Simulation summary

Task: estimate the DFT (r2SCAN) result for V$_6$RuTl (201) (Pm-3).
Answer: surface energy 2.39 J/m²